With optB88-vdW//rev-vdW-DF2, we obtain for the surface reaction CH2CO_ads → CH2_ads + CO_ads over Ru(0001) (remark: not checked against measurements) a reaction energy E_rxn, non-interacting separate adsorbates of -0.63 eV.